| Formula | Case | Functional | Remark | Average CN of N around Ti | Average first-shell coordination of Ti by Ti |
|---|---|---|---|---|---|
| glassy Ti₄₂C₁₇N₄₁ | spin-degenerate, interatomic distances up to the covalent bond length sum r_A + r_B plus 0.45 Å | r²SCAN | a learned potential made the glass | 4.38 | 8.33 |